{"formula": "VMo4Si3", "sg": "I4/mcm", "case": "(112) surface", "xc": "r2SCAN meta-GGA", "work function Φ [eV]": 4.25}